Calculated properties

Crystal & Symmetry & Case & Theory & Remark & Result \\
\hline
Ag3CuBr2Cl6 & Cm & - & SevenNet-0 (machine-learned potential) & doubtful: it includes the strain energy of another functional's geometry & E_f -0.41 eV/atom \\
lanthanum iron aluminum silicide La3FeAl3Si2 & P31m & neutral La vacancy defect, 27-site supercell & HSE06 & - & average DOS within approximately ±0.4 eV of the Fermi level 0.322 states/eV per atom; spin polarisation of the electronic states near the Fermi level 18.89 %; total magnetization of the cell 7.133 μ_B; largest local spin magnetic moment μ_spin 3.010 μ_B \\
scandium zirconium nitride Sc2ZrN3 & - & slab cut parallel to the (001) plane, thickness ≈ 10 Å, indexed as {110} in the underlying cubic cell, In substituted for the outermost Sc & TM & - & vacuum work function 4.48 eV \\
Pt-Pd-Ga compound Pt12Pd3Ga & P4/mmm & neutral Pd vacancy defect (site 1 of 2), supercell size: 32 atoms, reference: pure elements & vdW-DF2 & doubtful: it includes the strain energy of another functional's geometry & formation energy -0.97 eV \\
chalcopyrite silver indium sulfide & - & substitutional Zr on the In site, 25% Zr substitution & EV93 & - & total magnetization of the cell 0.959 μ_B; largest local spin magnetic moment μ_spin 0.472 μ_B \\
zirconium titanium vanadium nitride Zr2Ti2VN5 & I4mm & (110) slab, 4.4-Å-thick slab & r2SCAN & - & specific surface energy 1.39 J/m² \\
Nb-Pd compound NbPd & P4/mmm & - & SCAN+rVV10 & - & calculated E_gap 0.00 eV \\
chromium palladium phosphide CrPdP & P-62m & - & rev-vdW-DF2+SOC & - & average DOS within approximately ±0.2 eV of the Fermi level 0.397 states/eV per atom; largest local spin magnetic moment μ_spin 3.000 μ_B; maximum absolute site-resolved orbital moment m_orb 0.018 μ_B \\
K2NiF4-type dicalcium silicate & I4/mmm & substitutional Ti on the Ca site, sublattice concentration 1/10 & PBEsol & - & total magnetization of the cell 2 μ_B; largest local spin magnetic moment μ_spin 1.335 μ_B \\
Sc-Mn-Co compound Sc2MnCo3 & P-3m1 & - & BEEF-vdW & - & calculated E_gap 0.00 eV \\
tantalum tungsten silicide Ta2W3Si10 & C2/m & - & r²SCAN+rVV10 & doubtful: it includes the strain energy of another functional's geometry & E_f -0.36 eV/atom \\
Ge7S2Te5 & Cm & neutral Ge vacancy defect (site 1 of 7), supercell size: 56 atoms, reference: pure elements & rev-vdW-DF2 & doubtful: it includes the strain energy of another functional's geometry & formation energy 0.74 eV \\
Mg-Ti-Cu-In compound MgTiCuIn & P4mm & (110) slab, 10.7-Å-thick slab & BLYP & - & vacuum work function 3.64 eV \\
ZnVO3 & Pnma & (100) surface, 5.1 Å film & HSE06 & - & largest local spin magnetic moment μ_spin 0.796 μ_B \\
yttrium nickel silicide Y3Ni2Si2 & Immm & (100) slab, 10.0-Å-thick slab & r²SCAN+rVV10 & - & average DOS within approximately ±0.2 eV of the Fermi level 0.796 states/eV per atom \\
Ti-W compound Ti2W & P-3m1 & - & r²SCAN+SOC & - & average DOS within approximately ±0.4 eV of the Fermi level 1.322 states/eV per atom \\
calcium yttrium silver sulfide Ca3Y3AgS8 & R-3m & neutral Ag interstitial, supercell size: 30 atoms, reference: pure elements & HSE06 & doubtful: it includes the strain energy of another functional's geometry & formation energy 0.15 eV \\
Sr-Ca-Ag-Al compound Sr2CaAg2Al7 & C2/m & neutral Sr vacancy defect, 36-site supercell & HSE06 & - & average DOS within approximately ±0.4 eV of the Fermi level 0.358 states/eV per atom \\
nickel gallium phosphide Ni2GaP & P2_1/c & (010) slab, 8.4-Å-thick slab & HSE06 & - & calculated E_gap 0.00 eV \\
Na2CdSnO4 & P2/m & N substituting for O (next to 1 Cd, 3 Na and 2 Sn), 1 in 16 & HSE06 & - & calculated maximum bandgap in the neighbourhood of the Fermi energy 2.121 eV; calculated gap between the highest occupied and lowest unoccupied levels 2.121 eV; total magnetization of the cell 1 μ_B; largest local spin magnetic moment μ_spin 0.694 μ_B \\
tungsten titanium tin sulfide WTiSn2S8 & C2/m & neutral S interstitial, supercell size: 24 atoms, reference: pure elements & PET-OMat-S (machine-learned potential) & doubtful: the cell's symmetry or starting geometry may have kept it from a lower structure & formation energy 2.54 eV \\
beryllium mercury sulfide BeHgS2 & Pna2_1 & (100) slab, 16.0-Å-thick slab & r²SCAN+SOC & doubtful: it includes the strain energy of another functional's geometry & specific surface energy 0.36 J/m² \\
Ta-W-Mo compound TaWMo6 & P4/mmm & neutral Ta on the Mo site (site 3 of 3), 32-site supercell & r2SCAN & - & average DOS within approximately ±0.4 eV of the Fermi level 0.452 states/eV per atom \\
(001)-oriented PbCuAsO4 surface & P-1 & 15.0-Å-thick slab & HISS+SOC & - & calculated E_gap 3.09 eV \\
Sn3PtS5Se3 & Pm & N substituting for S (site 1 of 5), 1 in 10 & optB88-vdW & doubtful: it includes the strain energy of another functional's geometry & ΔE_sub 2.91 eV \\
AgInS2O8 & C2/m & - & HSE06 & - & calculated E_gap 4.48 eV \\
BeAg2SnSe4 & I-4 & - & SCAN+rVV10 & - & CBM effective mass 0.11 mₑ \\
(010)-oriented Cd3O2S surface & Cc & 5.7-Å-thick slab & HSE06 & - & calculated E_gap 2.48 eV \\
magnesium cadmium zinc telluride Mg2CdZnTe4 & R3m & (11-20) slab, 6.7-Å-thick slab & HSE06 & - & specific surface energy 0.31 J/m² \\
hafnium cobalt phosphide Hf2Co12P7 & P-6 & neutral Co vacancy defect (site 4 of 4), supercell size: 42 atoms, reference: pure elements & r2SCAN & - & formation energy 0.68 eV \\
potassium manganese iodide K2MnI6 & Fm-3m & - & r2SCAN & - & largest local spin magnetic moment μ_spin 3.749 μ_B \\
V-Mo-Mn compound V5MoMn4 & P4/mmm & (101) slab, 11.3-Å-thick slab & PBEsol & - & specific surface energy 3.59 J/m² \\